First-principles data

r²SCAN with spin–orbit coupling run on ordered Cd0.5Zn0.5Se (I-42d), conduction-band electrons finished: S at carrier concentration 1e+18 cm⁻³ and T = 900 K = -365 uV/K, S at carrier concentration 1e+19 cm⁻³ and T = 900 K = -182 uV/K, S at carrier concentration 1e+20 cm⁻³ and T = 900 K = -63 uV/K
HSE06 with spin–orbit coupling run on Ag2HgSiSe3S (Cm), free holes finished: (PF/τ)_max (300 K, abs(S) ≥ 100 μV/K) = 9.1 ×10¹⁰ W/(m K² s)
r²SCAN with spin–orbit coupling run on ZnSnSbAs (Cc), free holes (remark: The undoped crystal's own electrons and holes change the coefficient by 10 μV/K or more up to 10¹⁸ per cm³ at 300 K, up to 10¹⁹ at 600 K and up to 10¹⁹ at 900 K, and the second set's often at heavier doping and lower temperature too. Those values, of which some even have their sign reversed, hang on the gap, and on giving electrons and holes the same relaxation time. r2SCAN usually makes a gap too narrow. HSE06 gives these bands a gap of 0.45 eV) finished: (PF/τ)_max (300 K, abs(S) ≥ 100 μV/K) = 3.6 ×10¹⁰ W/(m K² s), (PF/τ)_max (600 K, abs(S) ≥ 100 μV/K) = 16 ×10¹⁰ W/(m K² s), (PF/τ)_max (900 K, abs(S) ≥ 100 μV/K) = 38 ×10¹⁰ W/(m K² s)
r²SCAN with spin–orbit coupling run on TaRuP (Pnma) (remark: The undoped crystal's own electrons and holes change the coefficient by 10 μV/K or more up to 10²¹ per cm³ at 300 K, up to 10²¹ at 600 K and up to 10²¹ at 900 K, and the second set's often at heavier doping and lower temperature too. Those values, of which some even have their sign reversed, hang on the overlap, and on giving electrons and holes the same relaxation time. r2SCAN can close a real gap. HSE06 gives these bands no gap) finished: intrinsic S at 300 K = -1 uV/K, intrinsic S at 600 K = -3 uV/K, intrinsic S at 900 K = -5 uV/K
r²SCAN+rVV10 and r²SCAN run on BaSeF (C2/m) finished: Fröhlich coupling constant α for electrons = 4.57, stabilisation energy of the electron polaron = 137 meV, electron effective mass including polaronic renormalisation = 6.6 m_e, Frohlich coupling strength for holes = 5.36, polaron binding energy for holes = 163 meV, averaged LO-phonon energy E_LO = 28 meV
HSE06 with spin–orbit coupling run on Zr2TiPd4As4 (Pm), conduction-band electrons finished: S at carrier concentration 1e+18 cm⁻³ and T = 900 K = -2 uV/K, S at carrier concentration 1e+19 cm⁻³ and T = 900 K = -2 uV/K, S at carrier concentration 1e+20 cm⁻³ and T = 900 K = -5 uV/K, S at carrier concentration 1e+21 cm⁻³ and T = 900 K = -25 uV/K
r²SCAN with spin–orbit coupling run on Sr3ZnPtO6 (R-3c), free holes finished: S at carrier concentration 1e+18 cm⁻³ and T = 900 K = 785 uV/K, S at carrier concentration 1e+19 cm⁻³ and T = 900 K = 586 uV/K, S at carrier concentration 1e+20 cm⁻³ and T = 900 K = 388 uV/K, S at carrier concentration 1e+21 cm⁻³ and T = 900 K = 184 uV/K
r2SCAN meta-GGA run on CsPbF3 (R3c) finished: centre of the most intense infrared absorption band = 159 cm-1, band strength A of the most intense IR absorption = 659 km/mol, sum of infrared (IR) band intensities = 1618 km/mol, maximum polar LO phonon wavenumber = 349 cm-1
r2SCAN meta-GGA run on SrVTeO6 (P-31c), 600 K finished: frequency ω at which the normalized cumulative κ_L of 100 nm grains reaches 50% = 67 cm-1, frequency ω at which the normalized cumulative κ_L of 100 nm grains reaches 90% = 293 cm-1
r²SCAN and HSE06 run on Gd3InO6 (Cmc21) finished: single-crystal elastic constant C11 = 233 GPa, single-crystal elastic constant C12 = 80.9 GPa, single-crystal elastic constant C13 = 88.4 GPa, single-crystal elastic constant C22 = 218 GPa, single-crystal elastic constant C23 = 73.4 GPa, single-crystal elastic constant C33 = 297 GPa
r2SCAN meta-GGA run on Ba7Ti(BO3)6 (R-3) finished: root-mean-square displacement of oxygen along the c axis at 298 K = 0.102 Å, rms thermal displacement of O atoms normal to the c axis at 298 K = 0.110 Å
r²SCAN+rVV10 and r²SCAN run on Y2In2SeS3 (P3m1) (remark: signs depend on the cell's orientation) finished: piezoelectric strain coefficient d15 = -6.7 pC/N, piezoelectric strain coefficient d22 = -1.5 pC/N, piezoelectric strain coefficient d31 = -2.1 pC/N, piezoelectric strain coefficient d33 = -11.6 pC/N